Relaxed structures from a DFT study of these cases:
- a 2-atom Mg cluster on bare tetragonal W2N(001), of the β-Mo2N type
- a single Mg adatom on bare tetragonal W2N(001), of the β-Mo2N type
- a 3-atom Mg cluster on bare tetragonal W2N(001), of the β-Mo2N type
- a 4-atom Mg cluster on bare tetragonal W2N(001), of the β-Mo2N type
- a 5-atom Mg cluster on bare tetragonal W2N(001), of the β-Mo2N type
- a 6-atom Mg cluster on bare tetragonal W2N(001), of the β-Mo2N type

They can include metastable forms and reference structures, such as a clean host or a free molecule. Learned potentials proposed many of the starting structures, and made any amorphous part.

A slab (Mg3N32W64), relaxed in PBEsol with the first 48 atoms held:
99
Lattice="12.1025 0 0 0 12.1025 0 0 0 24.8" pbc="T T F"
W 3.026 0 2
W 9.077 0 2
W 0 3.026 2
W 6.051 3.026 2
W 3.026 6.051 2
W 9.077 6.051 2
W 0 9.077 2
W 6.051 9.077 2
N 4.538 1.513 2.143
N 10.59 1.513 2.143
N 1.513 4.538 2.143
N 7.564 4.538 2.143
N 4.538 7.564 2.143
N 10.59 7.564 2.143
N 1.513 10.59 2.143
N 7.564 10.59 2.143
W 0 0 2.286
W 6.051 0 2.286
W 3.026 3.026 2.286
W 9.077 3.026 2.286
W 0 6.051 2.286
W 6.051 6.051 2.286
W 3.026 9.077 2.286
W 9.077 9.077 2.286
W 1.513 1.513 3.96
W 7.564 1.513 3.96
W 4.538 4.538 3.96
W 10.59 4.538 3.96
W 1.513 7.564 3.96
W 7.564 7.564 3.96
W 4.538 10.59 3.96
W 10.59 10.59 3.96
N 3.026 0 4.103
N 9.077 0 4.103
N 0 3.026 4.103
N 6.051 3.026 4.103
N 3.026 6.051 4.103
N 9.077 6.051 4.103
N 0 9.077 4.103
N 6.051 9.077 4.103
W 4.538 1.513 4.246
W 10.59 1.513 4.246
W 1.513 4.538 4.246
W 7.564 4.538 4.246
W 4.538 7.564 4.246
W 10.59 7.564 4.246
W 1.513 10.59 4.246
W 7.564 10.59 4.246
W 3.026 3.026 6.022
W 0.018 0.01 6.14
W 6.073 0.004 6.124
N 1.516 1.521 6.069
N 7.565 1.517 6.061
W 9.077 3.026 6.075
N 4.535 4.53 6.069
N 10.589 4.534 6.062
W 6.033 6.041 6.14
W 12.08 6.048 6.123
N 1.51 7.561 6.067
N 7.554 7.565 6.068
W 3.026 9.077 6.137
W 9.077 9.077 6.128
N 4.541 10.592 6.067
N 10.6 10.588 6.068
W 6.061 3.045 6.332
W 12.094 3.006 6.332
W 3.033 6.061 6.321
W 9.079 6.064 6.315
W 0 9.073 6.321
W 6.051 9.081 6.321
W 3.017 12.092 6.322
W 9.075 12.089 6.315
W 4.539 1.516 8.004
W 10.586 1.543 8.007
W 1.511 4.532 8.004
W 7.565 4.507 8.007
W 4.526 7.588 7.972
W 10.576 7.572 7.972
W 1.524 10.564 7.972
W 7.577 10.582 7.973
W 1.449 1.428 8.114
W 7.533 1.495 8.089
N 3.024 3.026 8.059
W 4.6 4.621 8.114
W 10.622 4.556 8.09
W 1.525 7.563 8.06
W 7.581 7.567 8.059
W 4.526 10.589 8.06
W 10.573 10.586 8.06
N 9.076 3.026 8.181
N 6.068 6.131 8.326
N 12.09 6.112 8.299
N 9.076 9.077 8.347
N 6.063 12.042 8.299
N 12.085 12.023 8.327
N 3.025 9.077 8.353
Mg 6.073 3.026 10.015
Mg 12.08 3.022 10.015
Mg 3.025 2.998 10.176

A slab (Mg3N32W64, net moment 0.2 μB), relaxed in r2SCAN+rVV10 with the first 48 atoms held:
99
Lattice="12.1025 0 0 0 12.1025 0 0 0 24.8" pbc="T T F"
W 3.026 0 2
W 9.077 0 2
W 0 3.026 2
W 6.051 3.026 2
W 3.026 6.051 2
W 9.077 6.051 2
W 0 9.077 2
W 6.051 9.077 2
N 4.538 1.513 2.143
N 10.59 1.513 2.143
N 1.513 4.538 2.143
N 7.564 4.538 2.143
N 4.538 7.564 2.143
N 10.59 7.564 2.143
N 1.513 10.59 2.143
N 7.564 10.59 2.143
W 0 0 2.286
W 6.051 0 2.286
W 3.026 3.026 2.286
W 9.077 3.026 2.286
W 0 6.051 2.286
W 6.051 6.051 2.286
W 3.026 9.077 2.286
W 9.077 9.077 2.286
W 1.513 1.513 3.96
W 7.564 1.513 3.96
W 4.538 4.538 3.96
W 10.59 4.538 3.96
W 1.513 7.564 3.96
W 7.564 7.564 3.96
W 4.538 10.59 3.96
W 10.59 10.59 3.96
N 3.026 0 4.103
N 9.077 0 4.103
N 0 3.026 4.103
N 6.051 3.026 4.103
N 3.026 6.051 4.103
N 9.077 6.051 4.103
N 0 9.077 4.103
N 6.051 9.077 4.103
W 4.538 1.513 4.246
W 10.59 1.513 4.246
W 1.513 4.538 4.246
W 7.564 4.538 4.246
W 4.538 7.564 4.246
W 10.59 7.564 4.246
W 1.513 10.59 4.246
W 7.564 10.59 4.246
W 9.08 3.023 5.972
N 1.506 1.511 6.066
N 7.581 1.524 6.081
W 3.012 3.014 6.113
N 4.531 4.54 6.066
N 10.578 4.521 6.082
W 6.044 6.059 6.129
N 1.512 7.552 6.075
N 7.562 7.572 6.066
W 3.039 9.064 6.129
W 9.088 9.091 6.113
N 4.551 10.59 6.075
N 10.592 10.596 6.066
W 0.021 12.082 6.086
W 6.07 0.012 6.152
W 12.091 6.032 6.152
W 6.029 3.008 6.333
W 3.034 6.059 6.344
W 9.094 6.073 6.332
W 0.002 9.069 6.329
W 6.043 9.068 6.344
W 3.034 12.101 6.329
W 0.037 3.076 6.357
W 9.027 12.066 6.356
W 4.51 1.518 7.977
W 10.588 1.514 8.009
N 9.069 3.034 8.008
W 1.507 4.5 8.045
W 7.573 4.529 7.967
W 4.532 7.57 7.975
W 10.585 7.593 7.977
W 1.527 10.576 7.965
W 7.604 10.596 8.044
W 7.442 1.436 8.139
W 1.507 1.549 8.109
W 4.582 4.559 8.065
W 10.666 4.661 8.139
W 7.544 7.52 8.065
W 1.509 7.602 8.075
W 4.5 10.594 8.075
W 10.554 10.596 8.109
N 0.066 12.037 8.209
N 3.072 3.036 8.285
N 9.067 9.03 8.285
N 0.046 6.138 8.362
N 6.038 6.065 8.363
N 3.042 9.061 8.373
N 5.965 12.057 8.363
Mg 9.132 0.062 10.04
Mg 12.04 2.97 10.04
Mg 8.959 3.141 10.127

A slab (Mg3N32W64), relaxed in RPBE with the first 48 atoms held:
99
Lattice="12.1025 0 0 0 12.1025 0 0 0 24.8" pbc="T T F"
W 3.026 0 2
W 9.077 0 2
W 0 3.026 2
W 6.051 3.026 2
W 3.026 6.051 2
W 9.077 6.051 2
W 0 9.077 2
W 6.051 9.077 2
N 4.538 1.513 2.143
N 10.59 1.513 2.143
N 1.513 4.538 2.143
N 7.564 4.538 2.143
N 4.538 7.564 2.143
N 10.59 7.564 2.143
N 1.513 10.59 2.143
N 7.564 10.59 2.143
W 0 0 2.286
W 6.051 0 2.286
W 3.026 3.026 2.286
W 9.077 3.026 2.286
W 0 6.051 2.286
W 6.051 6.051 2.286
W 3.026 9.077 2.286
W 9.077 9.077 2.286
W 1.513 1.513 3.96
W 7.564 1.513 3.96
W 4.538 4.538 3.96
W 10.59 4.538 3.96
W 1.513 7.564 3.96
W 7.564 7.564 3.96
W 4.538 10.59 3.96
W 10.59 10.59 3.96
N 3.026 0 4.103
N 9.077 0 4.103
N 0 3.026 4.103
N 6.051 3.026 4.103
N 3.026 6.051 4.103
N 9.077 6.051 4.103
N 0 9.077 4.103
N 6.051 9.077 4.103
W 4.538 1.513 4.246
W 10.59 1.513 4.246
W 1.513 4.538 4.246
W 7.564 4.538 4.246
W 4.538 7.564 4.246
W 10.59 7.564 4.246
W 1.513 10.59 4.246
W 7.564 10.59 4.246
N 1.508 1.511 6.125
N 7.573 1.517 6.129
W 9.077 3.025 6.086
N 4.534 4.538 6.125
N 10.586 4.529 6.129
N 1.51 7.556 6.135
N 7.564 7.568 6.125
N 4.547 10.592 6.135
N 10.592 10.594 6.125
W 6.069 0.014 6.226
W 3.015 3.01 6.201
W 12.088 6.034 6.226
W 6.051 6.052 6.199
W 3.032 9.07 6.205
W 9.093 9.088 6.201
W 0.018 12.085 6.18
W 6.037 3.014 6.403
W 0.025 3.058 6.426
W 3.029 6.053 6.41
W 9.089 6.066 6.403
W 0.001 9.069 6.402
W 6.049 9.073 6.41
W 3.033 12.101 6.402
W 9.045 12.078 6.426
W 4.519 1.512 8.088
W 10.594 1.508 8.115
W 1.502 4.509 8.143
W 7.562 4.54 8.09
W 4.536 7.567 8.081
W 10.591 7.583 8.088
W 1.529 10.573 8.079
W 7.594 10.601 8.143
W 1.509 1.549 8.207
W 7.479 1.457 8.231
N 9.069 3.034 8.16
W 4.566 4.556 8.158
W 10.646 4.624 8.231
W 7.547 7.536 8.158
W 1.519 7.593 8.169
W 4.51 10.583 8.169
W 10.553 10.594 8.207
N 3.071 3.033 8.425
N 9.069 9.031 8.425
N 0.062 12.041 8.357
N 0.034 6.12 8.48
N 6.034 6.069 8.493
N 3.043 9.06 8.513
N 5.982 12.068 8.48
Mg 9.135 0.065 10.219
Mg 12.038 2.967 10.219
Mg 8.919 3.182 10.341

A slab (Mg4N32W64), relaxed in PBEsol with the first 48 atoms held:
100
Lattice="12.1025 0 0 0 12.1025 0 0 0 24.8" pbc="T T F"
W 3.026 0 2
W 9.077 0 2
W 0 3.026 2
W 6.051 3.026 2
W 3.026 6.051 2
W 9.077 6.051 2
W 0 9.077 2
W 6.051 9.077 2
N 4.538 1.513 2.143
N 10.59 1.513 2.143
N 1.513 4.538 2.143
N 7.564 4.538 2.143
N 4.538 7.564 2.143
N 10.59 7.564 2.143
N 1.513 10.59 2.143
N 7.564 10.59 2.143
W 0 0 2.286
W 6.051 0 2.286
W 3.026 3.026 2.286
W 9.077 3.026 2.286
W 0 6.051 2.286
W 6.051 6.051 2.286
W 3.026 9.077 2.286
W 9.077 9.077 2.286
W 1.513 1.513 3.96
W 7.564 1.513 3.96
W 4.538 4.538 3.96
W 10.59 4.538 3.96
W 1.513 7.564 3.96
W 7.564 7.564 3.96
W 4.538 10.59 3.96
W 10.59 10.59 3.96
N 3.026 0 4.103
N 9.077 0 4.103
N 0 3.026 4.103
N 6.051 3.026 4.103
N 3.026 6.051 4.103
N 9.077 6.051 4.103
N 0 9.077 4.103
N 6.051 9.077 4.103
W 4.538 1.513 4.246
W 10.59 1.513 4.246
W 1.513 4.538 4.246
W 7.564 4.538 4.246
W 4.538 7.564 4.246
W 10.59 7.564 4.246
W 1.513 10.59 4.246
W 7.564 10.59 4.246
W 9.075 3.027 5.995
W 0.002 12.101 5.994
W 6.07 0.017 6.146
N 1.502 1.508 6.07
N 7.575 1.517 6.07
W 3.006 3.009 6.146
N 4.532 4.534 6.067
N 10.585 4.528 6.07
W 12.086 6.032 6.146
W 6.048 6.054 6.118
N 1.508 7.558 6.067
N 7.568 7.57 6.067
W 3.029 9.073 6.118
W 9.094 9.096 6.146
N 4.544 10.594 6.067
N 10.594 10.601 6.07
W 3.041 0.017 6.316
W 6.036 3.009 6.316
W 0.037 3.062 6.338
W 3.035 6.06 6.322
W 9.094 6.066 6.316
W 6.042 9.068 6.321
W 12.086 9.062 6.316
W 9.04 12.066 6.338
W 4.538 1.513 7.977
W 10.59 1.513 7.989
N 9.051 3.052 8.026
W 1.505 4.53 8.026
W 7.557 4.546 7.97
W 4.539 7.564 7.968
W 10.59 7.564 7.977
W 1.521 10.582 7.97
W 7.572 10.598 8.026
N 0.026 12.077 8.025
W 7.491 1.442 8.122
W 1.586 1.584 8.122
W 4.572 4.554 8.055
W 10.661 4.612 8.122
W 7.549 7.532 8.055
W 1.529 7.597 8.055
W 10.519 10.517 8.122
W 4.506 10.575 8.055
N 3.096 3.06 8.336
N 0.035 6.122 8.336
N 6.033 6.07 8.337
N 9.043 9.007 8.336
N 3.045 9.059 8.337
N 5.981 12.068 8.336
Mg 9.117 0.04 10.026
Mg 12.064 2.988 10.027
Mg 0.136 11.974 10.149
Mg 8.947 3.162 10.15

A slab (Mg4N32W64), relaxed in PBEsol with the first 48 atoms held:
100
Lattice="12.1025 0 0 0 12.1025 0 0 0 24.8" pbc="T T F"
W 3.026 0 2
W 9.077 0 2
W 0 3.026 2
W 6.051 3.026 2
W 3.026 6.051 2
W 9.077 6.051 2
W 0 9.077 2
W 6.051 9.077 2
N 4.538 1.513 2.143
N 10.59 1.513 2.143
N 1.513 4.538 2.143
N 7.564 4.538 2.143
N 4.538 7.564 2.143
N 10.59 7.564 2.143
N 1.513 10.59 2.143
N 7.564 10.59 2.143
W 0 0 2.286
W 6.051 0 2.286
W 3.026 3.026 2.286
W 9.077 3.026 2.286
W 0 6.051 2.286
W 6.051 6.051 2.286
W 3.026 9.077 2.286
W 9.077 9.077 2.286
W 1.513 1.513 3.96
W 7.564 1.513 3.96
W 4.538 4.538 3.96
W 10.59 4.538 3.96
W 1.513 7.564 3.96
W 7.564 7.564 3.96
W 4.538 10.59 3.96
W 10.59 10.59 3.96
N 3.026 0 4.103
N 9.077 0 4.103
N 0 3.026 4.103
N 6.051 3.026 4.103
N 3.026 6.051 4.103
N 9.077 6.051 4.103
N 0 9.077 4.103
N 6.051 9.077 4.103
W 4.538 1.513 4.246
W 10.59 1.513 4.246
W 1.513 4.538 4.246
W 7.564 4.538 4.246
W 4.538 7.564 4.246
W 10.59 7.564 4.246
W 1.513 10.59 4.246
W 7.564 10.59 4.246
W 6.051 0 6.03
W 3.026 9.078 6.027
W 0.007 0.023 6.122
N 1.513 1.511 6.07
N 7.557 1.506 6.069
W 3.004 3.018 6.121
W 9.06 3.008 6.144
N 4.538 4.538 6.057
N 10.591 4.539 6.071
W 0.017 6.069 6.145
W 6.074 6.059 6.122
N 1.521 7.572 6.07
N 7.562 7.565 6.069
W 9.069 9.055 6.121
N 4.539 10.59 6.064
N 10.589 10.589 6.057
W 9.101 0.018 6.32
W 6.07 3.05 6.32
W 12.096 3.033 6.322
W 3.008 6.028 6.32
W 9.084 6.044 6.322
W 6.047 9.085 6.326
W 12.079 9.059 6.32
W 3.034 12.098 6.326
W 4.526 1.517 8.013
W 10.595 1.517 7.975
W 1.511 4.532 7.975
W 4.541 4.541 8.047
W 7.569 4.544 7.975
W 4.549 7.563 8.012
W 10.583 7.563 7.975
W 1.512 10.6 8.012
W 7.568 10.577 8.012
W 10.592 10.592 8.047
N 6.09 0.039 8.059
W 1.535 1.488 8.101
W 7.651 1.6 8.099
W 10.59 4.538 8.063
W 1.426 7.477 8.099
W 7.54 7.587 8.101
N 2.988 9.04 8.055
W 4.541 10.592 8.127
N 12.054 0.024 8.29
N 3.005 3.076 8.287
N 6.075 6.002 8.29
N 9.128 9.056 8.287
N 9.118 3.067 8.382
N 12.061 6.01 8.382
Mg 6.045 9.084 10.033
Mg 3.032 12.096 10.033
Mg 6.191 0.139 10.177
Mg 2.893 8.944 10.173

A slab (Mg4N32W64, net moment 0.1 μB), relaxed in r2SCAN+rVV10 with the first 48 atoms held:
100
Lattice="12.1025 0 0 0 12.1025 0 0 0 24.8" pbc="T T F"
W 3.026 0 2
W 9.077 0 2
W 0 3.026 2
W 6.051 3.026 2
W 3.026 6.051 2
W 9.077 6.051 2
W 0 9.077 2
W 6.051 9.077 2
N 4.538 1.513 2.143
N 10.59 1.513 2.143
N 1.513 4.538 2.143
N 7.564 4.538 2.143
N 4.538 7.564 2.143
N 10.59 7.564 2.143
N 1.513 10.59 2.143
N 7.564 10.59 2.143
W 0 0 2.286
W 6.051 0 2.286
W 3.026 3.026 2.286
W 9.077 3.026 2.286
W 0 6.051 2.286
W 6.051 6.051 2.286
W 3.026 9.077 2.286
W 9.077 9.077 2.286
W 1.513 1.513 3.96
W 7.564 1.513 3.96
W 4.538 4.538 3.96
W 10.59 4.538 3.96
W 1.513 7.564 3.96
W 7.564 7.564 3.96
W 4.538 10.59 3.96
W 10.59 10.59 3.96
N 3.026 0 4.103
N 9.077 0 4.103
N 0 3.026 4.103
N 6.051 3.026 4.103
N 3.026 6.051 4.103
N 9.077 6.051 4.103
N 0 9.077 4.103
N 6.051 9.077 4.103
W 4.538 1.513 4.246
W 10.59 1.513 4.246
W 1.513 4.538 4.246
W 7.564 4.538 4.246
W 4.538 7.564 4.246
W 10.59 7.564 4.246
W 1.513 10.59 4.246
W 7.564 10.59 4.246
W -0.001 0.001 5.969
W 9.078 3.025 5.97
N 1.495 1.502 6.082
N 7.582 1.524 6.082
N 4.528 4.532 6.072
N 10.579 4.52 6.082
W 6.046 6.057 6.121
N 1.506 7.554 6.072
N 7.571 7.574 6.072
W 3.031 9.072 6.121
N 4.549 10.596 6.072
N 10.601 10.608 6.082
W 6.075 0.018 6.154
W 3.002 3.007 6.154
W 12.084 6.027 6.154
W 9.095 9.101 6.154
W 3.043 0.019 6.333
W 6.034 3.006 6.333
W 3.039 6.065 6.338
W 9.096 6.069 6.333
W 6.038 9.063 6.338
W 12.084 9.06 6.333
W 0.05 3.075 6.363
W 9.027 12.053 6.363
W 4.538 1.513 7.98
W 10.59 1.513 7.998
N 9.05 3.052 8.007
W 1.502 4.528 8.044
W 7.561 4.542 7.97
W 4.538 7.564 7.973
W 10.59 7.564 7.98
W 1.516 10.587 7.97
W 7.574 10.6 8.044
N 0.026 12.076 8.007
W 7.471 1.422 8.143
W 1.605 1.604 8.143
W 4.58 4.558 8.065
W 10.681 4.631 8.143
W 7.545 7.522 8.065
W 1.532 7.606 8.065
W 10.498 10.496 8.143
W 4.496 10.571 8.065
N 3.115 3.075 8.367
N 0.049 6.14 8.366
N 6.033 6.07 8.361
N 9.027 8.987 8.366
N 3.044 9.058 8.361
N 5.962 12.053 8.366
Mg 9.126 0.049 10.045
Mg 12.054 2.977 10.045
Mg 8.954 3.149 10.127
Mg 0.123 11.979 10.127

A slab (Mg4N32W64), relaxed in RPBE with the first 48 atoms held:
100
Lattice="12.1025 0 0 0 12.1025 0 0 0 24.8" pbc="T T F"
W 3.026 0 2
W 9.077 0 2
W 0 3.026 2
W 6.051 3.026 2
W 3.026 6.051 2
W 9.077 6.051 2
W 0 9.077 2
W 6.051 9.077 2
N 4.538 1.513 2.143
N 10.59 1.513 2.143
N 1.513 4.538 2.143
N 7.564 4.538 2.143
N 4.538 7.564 2.143
N 10.59 7.564 2.143
N 1.513 10.59 2.143
N 7.564 10.59 2.143
W 0 0 2.286
W 6.051 0 2.286
W 3.026 3.026 2.286
W 9.077 3.026 2.286
W 0 6.051 2.286
W 6.051 6.051 2.286
W 3.026 9.077 2.286
W 9.077 9.077 2.286
W 1.513 1.513 3.96
W 7.564 1.513 3.96
W 4.538 4.538 3.96
W 10.59 4.538 3.96
W 1.513 7.564 3.96
W 7.564 7.564 3.96
W 4.538 10.59 3.96
W 10.59 10.59 3.96
N 3.026 0 4.103
N 9.077 0 4.103
N 0 3.026 4.103
N 6.051 3.026 4.103
N 3.026 6.051 4.103
N 9.077 6.051 4.103
N 0 9.077 4.103
N 6.051 9.077 4.103
W 4.538 1.513 4.246
W 10.59 1.513 4.246
W 1.513 4.538 4.246
W 7.564 4.538 4.246
W 4.538 7.564 4.246
W 10.59 7.564 4.246
W 1.513 10.59 4.246
W 7.564 10.59 4.246
N 1.503 1.508 6.131
N 7.574 1.518 6.131
W 9.075 3.027 6.071
N 4.531 4.532 6.131
N 10.585 4.529 6.131
N 1.507 7.557 6.131
N 7.57 7.572 6.13
N 4.546 10.596 6.131
N 10.595 10.6 6.131
W 0.002 12.101 6.071
W 6.072 0.017 6.228
W 3.005 3.008 6.228
W 12.085 6.031 6.228
W 6.05 6.052 6.192
W 3.027 9.076 6.192
W 9.094 9.098 6.228
W 3.039 0.015 6.402
W 6.038 3.011 6.402
W 0.036 3.062 6.428
W 3.035 6.061 6.405
W 9.091 6.065 6.402
W 6.042 9.068 6.404
W 12.088 9.063 6.402
W 9.04 12.066 6.428
W 4.538 1.513 8.087
W 10.59 1.513 8.104
N 9.051 3.052 8.147
W 1.5 4.526 8.144
W 7.553 4.55 8.087
W 4.538 7.564 8.079
W 10.59 7.564 8.087
W 1.524 10.579 8.087
W 7.577 10.602 8.144
N 0.026 12.076 8.147
W 7.498 1.44 8.236
W 1.579 1.586 8.236
W 4.571 4.557 8.158
W 10.663 4.605 8.236
W 7.545 7.532 8.158
W 1.531 7.597 8.158
W 10.516 10.524 8.235
W 4.506 10.571 8.158
N 3.101 3.062 8.486
N 0.037 6.126 8.486
N 6.03 6.073 8.499
N 9.04 9.002 8.486
N 3.047 9.056 8.499
N 5.976 12.066 8.486
Mg 9.129 0.052 10.223
Mg 12.05 2.973 10.223
Mg 8.919 3.182 10.329
Mg 0.156 11.944 10.329

A slab (Mg5N32W64), relaxed in PBEsol with the first 48 atoms held:
101
Lattice="12.1025 0 0 0 12.1025 0 0 0 24.8" pbc="T T F"
W 3.026 0 2
W 9.077 0 2
W 0 3.026 2
W 6.051 3.026 2
W 3.026 6.051 2
W 9.077 6.051 2
W 0 9.077 2
W 6.051 9.077 2
N 4.538 1.513 2.143
N 10.59 1.513 2.143
N 1.513 4.538 2.143
N 7.564 4.538 2.143
N 4.538 7.564 2.143
N 10.59 7.564 2.143
N 1.513 10.59 2.143
N 7.564 10.59 2.143
W 0 0 2.286
W 6.051 0 2.286
W 3.026 3.026 2.286
W 9.077 3.026 2.286
W 0 6.051 2.286
W 6.051 6.051 2.286
W 3.026 9.077 2.286
W 9.077 9.077 2.286
W 1.513 1.513 3.96
W 7.564 1.513 3.96
W 4.538 4.538 3.96
W 10.59 4.538 3.96
W 1.513 7.564 3.96
W 7.564 7.564 3.96
W 4.538 10.59 3.96
W 10.59 10.59 3.96
N 3.026 0 4.103
N 9.077 0 4.103
N 0 3.026 4.103
N 6.051 3.026 4.103
N 3.026 6.051 4.103
N 9.077 6.051 4.103
N 0 9.077 4.103
N 6.051 9.077 4.103
W 4.538 1.513 4.246
W 10.59 1.513 4.246
W 1.513 4.538 4.246
W 7.564 4.538 4.246
W 4.538 7.564 4.246
W 10.59 7.564 4.246
W 1.513 10.59 4.246
W 7.564 10.59 4.246
W 9.076 3.026 5.995
W 0 12.097 5.995
N 1.503 1.503 6.07
N 7.573 1.514 6.058
W 3.007 3.014 6.131
N 4.529 4.535 6.063
N 10.586 4.526 6.073
W 12.089 6.032 6.148
W 6.046 6.05 6.117
N 1.51 7.562 6.064
N 7.572 7.567 6.064
W 3.051 9.077 6.112
W 9.097 9.099 6.146
N 4.54 10.595 6.066
N 10.597 10.599 6.068
W 6.066 12.101 6.116
W 3.039 0.023 6.326
W 6.047 3.019 6.309
W 0.034 3.063 6.333
W 3.037 6.067 6.318
W 9.092 6.066 6.315
W 6.043 9.059 6.314
W 12.086 9.062 6.316
W 9.039 12.071 6.332
W 4.518 1.483 8.009
W 10.591 1.512 7.997
N 9.065 3.057 8.029
W 1.505 4.542 8.021
W 7.561 4.539 7.97
W 4.58 4.563 8.05
W 4.543 7.559 7.971
W 10.59 7.565 7.974
W 1.525 10.588 7.992
W 7.561 10.594 8.02
N 0.016 12.071 8.031
W 7.5 1.47 8.11
W 1.588 1.611 8.131
W 10.667 4.615 8.123
W 7.543 7.54 8.051
W 1.511 7.585 8.05
W 10.486 10.512 8.118
W 4.508 10.592 8.09
N 3.092 3.102 8.291
N 0.025 6.125 8.346
N 6.048 6.067 8.339
N 3.051 9.023 8.296
N 9.037 8.995 8.343
N 6.031 12.069 8.261
Mg 3.031 0.006 10.028
Mg 9.065 0.043 10.022
Mg 12.066 2.992 10.033
Mg 0.002 11.924 10.149
Mg 8.945 3.171 10.155

A slab (Mg5N32W64), relaxed in PBEsol with the first 48 atoms held:
101
Lattice="12.1025 0 0 0 12.1025 0 0 0 24.8" pbc="T T F"
W 3.026 0 2
W 9.077 0 2
W 0 3.026 2
W 6.051 3.026 2
W 3.026 6.051 2
W 9.077 6.051 2
W 0 9.077 2
W 6.051 9.077 2
N 4.538 1.513 2.143
N 10.59 1.513 2.143
N 1.513 4.538 2.143
N 7.564 4.538 2.143
N 4.538 7.564 2.143
N 10.59 7.564 2.143
N 1.513 10.59 2.143
N 7.564 10.59 2.143
W 0 0 2.286
W 6.051 0 2.286
W 3.026 3.026 2.286
W 9.077 3.026 2.286
W 0 6.051 2.286
W 6.051 6.051 2.286
W 3.026 9.077 2.286
W 9.077 9.077 2.286
W 1.513 1.513 3.96
W 7.564 1.513 3.96
W 4.538 4.538 3.96
W 10.59 4.538 3.96
W 1.513 7.564 3.96
W 7.564 7.564 3.96
W 4.538 10.59 3.96
W 10.59 10.59 3.96
N 3.026 0 4.103
N 9.077 0 4.103
N 0 3.026 4.103
N 6.051 3.026 4.103
N 3.026 6.051 4.103
N 9.077 6.051 4.103
N 0 9.077 4.103
N 6.051 9.077 4.103
W 4.538 1.513 4.246
W 10.59 1.513 4.246
W 1.513 4.538 4.246
W 7.564 4.538 4.246
W 4.538 7.564 4.246
W 10.59 7.564 4.246
W 1.513 10.59 4.246
W 7.564 10.59 4.246
W 0 6.051 5.98
W 0 0 6.068
W 6.051 0 6.112
N 1.513 1.515 6.058
N 7.57 1.519 6.062
W 3.046 3.005 6.12
W 9.093 3.044 6.143
N 4.536 4.539 6.059
N 10.604 4.552 6.075
W 6.051 6.051 6.068
N 1.499 7.551 6.075
N 7.567 7.564 6.058
W 3.009 9.059 6.143
W 9.056 9.098 6.119
N 4.533 10.583 6.062
N 10.59 10.588 6.058
W 3.037 0.006 6.31
W 6.045 3.014 6.309
W 12.074 3 6.324
W 9.051 6.022 6.325
W 3.052 6.08 6.325
W 0.029 9.103 6.325
W 6.057 9.088 6.309
W 9.065 12.097 6.309
W 4.562 1.49 7.966
W 10.633 1.493 8.008
W 1.502 4.55 8.012
W 7.544 4.583 8.008
N 0 6.051 8.019
W 4.559 7.52 8.008
W 10.601 7.553 8.012
W 1.469 10.61 8.007
W 7.541 10.613 7.966
W 7.547 1.495 8.05
W 1.523 1.553 8.083
W 10.463 4.41 8.134
W 4.498 4.527 8.083
W 7.604 7.575 8.083
W 1.641 7.692 8.134
W 10.579 10.55 8.083
W 4.556 10.608 8.05
N 0 0 8.184
N 6.051 6.051 8.183
N 8.995 2.943 8.311
N 3.09 2.96 8.278
N 9.012 9.142 8.277
N 3.108 9.16 8.312
N 6.052 0 8.359
Mg 0.027 3.021 10.022
Mg 3.031 6.024 10.021
Mg 9.071 6.079 10.022
Mg 12.075 9.082 10.021
Mg 0 6.051 10.13

A slab (Mg5N32W64), relaxed in PBEsol with the first 48 atoms held:
101
Lattice="12.1025 0 0 0 12.1025 0 0 0 24.8" pbc="T T F"
W 3.026 0 2
W 9.077 0 2
W 0 3.026 2
W 6.051 3.026 2
W 3.026 6.051 2
W 9.077 6.051 2
W 0 9.077 2
W 6.051 9.077 2
N 4.538 1.513 2.143
N 10.59 1.513 2.143
N 1.513 4.538 2.143
N 7.564 4.538 2.143
N 4.538 7.564 2.143
N 10.59 7.564 2.143
N 1.513 10.59 2.143
N 7.564 10.59 2.143
W 0 0 2.286
W 6.051 0 2.286
W 3.026 3.026 2.286
W 9.077 3.026 2.286
W 0 6.051 2.286
W 6.051 6.051 2.286
W 3.026 9.077 2.286
W 9.077 9.077 2.286
W 1.513 1.513 3.96
W 7.564 1.513 3.96
W 4.538 4.538 3.96
W 10.59 4.538 3.96
W 1.513 7.564 3.96
W 7.564 7.564 3.96
W 4.538 10.59 3.96
W 10.59 10.59 3.96
N 3.026 0 4.103
N 9.077 0 4.103
N 0 3.026 4.103
N 6.051 3.026 4.103
N 3.026 6.051 4.103
N 9.077 6.051 4.103
N 0 9.077 4.103
N 6.051 9.077 4.103
W 4.538 1.513 4.246
W 10.59 1.513 4.246
W 1.513 4.538 4.246
W 7.564 4.538 4.246
W 4.538 7.564 4.246
W 10.59 7.564 4.246
W 1.513 10.59 4.246
W 7.564 10.59 4.246
W 9.071 3.031 5.998
W 0.005 12.097 5.997
W 6.067 0.015 6.144
N 1.506 1.509 6.068
N 7.571 1.517 6.067
W 3.01 3.011 6.145
N 4.533 4.535 6.068
N 10.586 4.531 6.067
W 12.088 6.035 6.144
W 6.048 6.054 6.121
N 1.51 7.559 6.068
N 7.567 7.569 6.068
W 3.029 9.074 6.121
W 9.092 9.092 6.144
N 4.544 10.593 6.068
N 10.594 10.597 6.067
W 3.04 0.017 6.319
W 6.037 3.009 6.319
W 0.041 3.066 6.332
W 3.034 6.059 6.324
W 9.094 6.065 6.318
W 6.043 9.069 6.324
W 12.086 9.062 6.319
W 9.036 12.062 6.332
W 4.539 1.512 7.978
W 10.59 1.513 7.967
N 9.054 3.049 8.033
W 1.504 4.53 8.023
W 7.56 4.543 7.973
W 4.539 7.564 7.97
W 10.59 7.564 7.978
W 1.517 10.586 7.973
W 7.573 10.599 8.022
N 0.023 12.08 8.032
W 7.508 1.447 8.116
W 1.57 1.58 8.116
W 4.571 4.553 8.057
W 10.656 4.595 8.116
W 7.549 7.532 8.057
W 1.528 7.596 8.057
W 10.524 10.533 8.116
W 4.506 10.574 8.057
N 3.09 3.054 8.336
N 0.028 6.116 8.335
N 6.033 6.069 8.339
N 9.049 9.012 8.335
N 3.044 9.059 8.339
N 5.987 12.074 8.335
Mg 9.114 0.037 10.076
Mg 12.065 2.988 10.076
Mg 8.963 3.14 10.189
Mg 0.114 11.989 10.189
Mg 10.589 1.513 12.342
